Computed values

acidic hydrolysis of Si(OH)3-OH at the Si-O bond by H3O⁺ in aqueous solution, 4 additional explicit water molecules, 1 M etchant, associative mechanism by ωB97M-V/SMD//B3LYP-D4 (remark: this method missed its lab check; probably too high, as the hydronium must stay beside the bond) → activation free energy at 25 °C (largest rise from the reactants or any earlier minimum) 68.9 kJ mol⁻¹, common logarithm of the transition-state theory (TST) rate per bond per second in 1 molar etchant at 25 °C 0.7, decimal logarithm of the second-order Eyring rate coefficient per bond in dm³ mol⁻¹ s⁻¹ at 25 °C and infinite dilution 0.7
the aqueous oxidation of the Ge-Si bond of GeH3-SiH3 (a cluster model of SiGe) by H2O2 with HCl, 3 further explicit waters, etchant at 1 mol/L, its parts already together, one-step oxidation by ωB97M-V/C-PCM//B3LYP-D4 (remark: this method missed its lab check; ωB97M-V's barriers for Ge and SiGe are far above those from measured etch rates) → activation free energy at 25 °C (largest rise from the reactants or any earlier minimum) 143.3 kJ mol⁻¹, log10 of the per-bond transition state theory rate in s⁻¹ at 25 °C with 1 M preformed etchant complex -12.3
splitting of Si(CH3)F2–OSiH3 (a cluster mimicking low-k organosilica) at the Si–O bond by HF and H3O⁺ acting together in water, associative mechanism, not the lowest pathway located, 3 additional explicit waters, preformed etchant complex at 1 mol/L by LC-ωPBE-D3(BJ)/SMD//B3LYP-D4 (remark: this method missed its lab check) → activation free energy at 25 °C (largest rise from the reactants or any earlier minimum) 71.4 kJ mol⁻¹
oxidation of the Si-Si bond in the silicon cluster model Si(SiH3)2F-SiH3 by aqueous H2O2/HF, 1 mol dm⁻³ preassociated etchant, 3 further water molecules treated explicitly, oxidation in more than one elementary step by LC-ωPBE-D3(BJ)/SMD//B3LYP-D4 (remark: this method missed its lab check) → activation free energy at 25 °C (largest rise from the reactants or any earlier minimum) 106.2 kJ mol⁻¹, log10 of the per-bond transition state theory rate in s⁻¹ at 25 °C with 1 M preformed etchant complex -5.8
aqueous oxidation of the Si-H bond of Si(OSiH3)2(SiH3)-H (a cluster model of silicon's native oxide) by H2O2 with F⁻, 1 mol dm⁻³ preassociated etchant, 3 further water molecules treated explicitly, oxidation in more than one elementary step by PBE0-D3(BJ)/SMD//B3LYP-D4 (remark: this method missed its lab check) → activation free energy at 25 °C (largest rise from the reactants or any earlier minimum) 76.1 kJ mol⁻¹, log10 of the per-bond transition state theory rate in s⁻¹ at 25 °C with 1 M preformed etchant complex -0.5
Si-Si oxidation in the Si(SiH3)F2-SiH3 silicon cluster model by H2O2(aq), 1 further explicit water, etchant at 1 mol/L, an alternative to the lowest path found, one-step oxidation by ωB97M-V/C-PCM//B3LYP-D4 (remark: this method missed its lab check) → activation free energy at 25 °C (largest rise from the reactants or any earlier minimum) 126.7 kJ mol⁻¹
H3O⁺-mediated Si–N hydrolysis in the SiN_x cluster model SiF3-NHSiH3 in aqueous acid, 4 additional explicit water molecules, 1 M etchant, associative mechanism by LC-ωPBE-D3(BJ)/SMD//B3LYP-D4 (remark: this method missed its lab check; probably too high, as the hydronium must stay beside the bond; ωB97M-V's Si-N barriers are far below those from measured etch rates) → activation free energy at 25 °C (largest rise from the reactants or any earlier minimum) 39.3 kJ mol⁻¹, common logarithm of the transition-state theory (TST) rate per bond per second in 1 molar etchant at 25 °C 5.9
the aqueous cleavage of the Si-Si bond of SiH2F-SiH3 (a cluster model of silicon) by acid hydrolysis with H3O⁺, 3 further explicit waters, etchant at 1 mol/L, associative path by LC-ωPBE-D3(BJ)/SMD//B3LYP-D4 (remark: this method missed its lab check; probably too high, as the hydronium must stay beside the bond) → activation free energy at 25 °C (largest rise from the reactants or any earlier minimum) 164.0 kJ mol⁻¹, common logarithm of the transition-state theory (TST) rate per bond per second in 1 molar etchant at 25 °C -15.9
the aqueous cleavage of the Si-O bond of Si-OH at a corner of the cage Si4O6, whose other corners bear H (a cluster model of SiO2) by acid hydrolysis with H3O⁺, 3 further explicit waters, etchant at 1 mol/L, associative path by r2SCAN-D4/SMD//B3LYP-D4 (remark: this method missed its lab check; probably too high, as the hydronium must stay beside the bond) → activation free energy at 25 °C (largest rise from the reactants or any earlier minimum) 66.5 kJ mol⁻¹, common logarithm of the transition-state theory (TST) rate per bond per second in 1 molar etchant at 25 °C 1.1
water-induced Si–N bond scission in aqueous Si(OH)3-N(CH3)SiH3 (a molecular model of SiCN), associative mechanism, in pure water, 3 extra water molecules treated explicitly by ωB97M-V/SMD//B3LYP-D4 (remark: this method missed its lab check; ωB97M-V's Si-N barriers are far below those from measured etch rates) → activation free energy at 25 °C (largest rise from the reactants or any earlier minimum) 80.6 kJ mol⁻¹, log10 k (Eyring, per bond, k in s⁻¹, 25 °C, pure water) -1.3
aqueous cleavage of the Si-O bond of SiF3-OAl(OH)3⁻ (a cluster model of a silicate of Al) by F⁻, 3 additional explicit water molecules, 1 M etchant, associative mechanism by r2SCAN-D4/SMD//B3LYP-D4 (remark: this method missed its lab check; continuum solvation is poor at so high a charge; the metal has fewer neighbors than in many solids, so may react far more easily than its film; the metal may hold too few waters; forms with a further bridge, which can be much lower, were left out) → activation free energy at 25 °C (largest rise from the reactants or any earlier minimum) 37.1 kJ mol⁻¹, common logarithm of the transition-state theory (TST) rate per bond per second in 1 molar etchant at 25 °C 6.3
aqueous-phase Si–N bond scission by F⁻/NH4⁺ in the SiN_x model cluster Si(NH2)(OH)2-N(SiH3)2, associative mechanism, not the lowest pathway located, 3 additional explicit waters, preformed etchant complex at 1 mol/L by LC-ωPBE-D3(BJ)/SMD//B3LYP-D4 (remark: this method missed its lab check; ωB97M-V's Si-N barriers are far below those from measured etch rates) → activation free energy at 25 °C (largest rise from the reactants or any earlier minimum) 60.2 kJ mol⁻¹
breaking of the Si-O bond of Si(OH)3-OH with H3PO4 as the aqueous etchant, 6 extra explicit H2O, [etchant] = 1 M, associative alternative to the lowest pathway found by ωB97M-V/C-PCM//B3LYP-D4 (remark: this method missed its lab check) → activation free energy at 25 °C (largest rise from the reactants or any earlier minimum) 77.4 kJ mol⁻¹
the aqueous cleavage of the Si-O bond of SiF3-OSn(OH)3 (a cluster model of a silicate of Sn) by HF2⁻, 3 further explicit waters, etchant at 1 mol/L, a second alternative to the lowest path found, associative path by LC-ωPBE-D3(BJ)/SMD//B3LYP-D4 (remark: this method missed its lab check; the metal has fewer neighbors than in many solids, so may react far more easily than its film; the metal may hold too few waters; forms with a further bridge, which can be much lower, were left out) → activation free energy at 25 °C (largest rise from the reactants or any earlier minimum) 48.7 kJ mol⁻¹
cleavage by F⁻ with NH4⁺ of the Si–O bond of Si(NH2)2(OH)–OSiH3, a silicon oxynitride cluster, in aqueous medium, associative route in 1 M pre-associated etchant with 3 extra explicit solvent waters by ωB97M-V/SMD//B3LYP-D4 (remark: this method missed its lab check; probably overstates the barrier, as another protonated group would leave first) → Gibbs free energy barrier at 25 °C (largest rise from the reactants or any preceding minimum, including off-path minima) 73.4 kJ mol⁻¹, log10 of the per-bond transition state theory rate in s⁻¹ at 25 °C with 1 M preformed etchant complex -0.1
the aqueous cleavage of the Si-O bond of Si(OSiH3)3-OH (a cluster model of SiO2) by water (helped by NH3), 3 further explicit waters, etchant at 1 mol/L, an alternative to the lowest path found, associative path by ωB97M-V/SMD//B3LYP-D4 (remark: this method missed its lab check) → activation free energy at 25 °C (largest rise from the reactants or any earlier minimum) 62.3 kJ mol⁻¹